[DFT (r2SCAN)] EuMn2P2 (P-3m1), on the lattice of EuMn2As2: density of states within about 0.2 eV of the Fermi energy = 0.948 states/eV per atom, spin polarization near the Fermi level = 45.92 %, maximum atom-resolved spin moment = 6.925 μ_B
[DFT (r2SCAN)] Au₂HgSiTe₄ (No. 121) (remark: without LO-TO splitting): highest optical phonon frequency at Γ = 326 cm-1
[HISS] InAl₃P₃Sb (No. 160): theoretical electronic band gap = 1.30 eV
[DFT (r2SCAN)] Lu2ZrO5 (C2/c): lowest zone-center optical phonon frequency (negative if imaginary) = 84.88 cm-1